Calculated properties

According to r²SCAN+rVV10, Ca and Hf co-doped wurtzite GaN (25% and 25% of cation sites, respectively) (zero pressure, single Ga24Ca12Hf12N48 SQS realization, lowest switching path found with all atoms free to move independently, 48 f.u.) has a cell volume per cation at the saddle point of 27.05 Å³, a c/a (TS) of 1.442 and a computed band gap (at the transition state) of 1.6 eV.